Task: estimate the DFT (LDA) result for a Vac(Sc)⁰ center in ScGaAlN3 in Cmc2_1, No. 36 (24-atom supercell, referenced to the pure elements) (remark: doubtful: it includes the strain energy of another functional's geometry).
Answer: E_form 9.83 eV

Task: estimate the DFT-PBEsol result for a Ru(Fe)⁰ center in La2RuFeSi4 in Amm2, No. 38 (32-atom supercell, referenced to the pure elements).
Answer: E_form -0.64 eV

Task: estimate the TM result for a Vac(Se)⁰ center (next to 1 Pb and 5 Sn) in PbSn4Se5 in C2/m, No. 12 (30-atom supercell, referenced to the pure elements) (remark: doubtful: it includes the strain energy of another functional's geometry).
Answer: E_form 2.22 eV

Q: What does MS-B86bl give for a Ti(Ta)⁰ center in Ti5TaSb2 in P-4m2, No. 115 (32-atom supercell, referenced to the pure elements) (remark: doubtful: it includes the strain energy of another functional's geometry)?
A: The E_form is -0.43 eV.

Task: estimate the MACE-MPA-0 (machine-learned potential) result for a Vac(Ta)⁰ center (next to 4 Ru and 10 Ta) in Ta2Ru in Cmcm, No. 63 (36-atom supercell, Ru-rich conditions).
Answer: E_form 2.37 eV

Q: What does DFT-PBEsol give for a neutral K interstitial in KCuTe in P-6m2 (24-atom cell, from the pure elements)?
A: The E_form is 1.59 eV.

Q: What does BLYP give for a Ru(V)⁰ center (site 1 of 2) in V2Ru3Ir3 in Pm, No. 6 (32-atom supercell, referenced to the pure elements) (remark: doubtful: it includes the strain energy of another functional's geometry)?
A: The E_form is 0.96 eV.

Task: estimate the DFT-PBEsol result for a Vac(Ag)⁰ center in Mg2NiAg in Fm-3m, No. 225 (32-atom supercell, referenced to the pure elements).
Answer: E_form 0.70 eV